Calculated properties

crystal & space group & functional & maximum phonon frequency [1/cm] & DOS-weighted average phonon frequency ωav [1/cm] & equivalent Debye temperature for the first phonon frequency moment [K] & max. phononic bandgap width [1/cm] & zero-point energy correction [meV per atom] & constant-volume specific heat capacity at 298 K [J/(g K)] \\
\hline
monoclinic BaCuSe2O6 & #15 & r²SCAN & 842 & 332 & 637 & 87 & 61.8 & 0.427 \\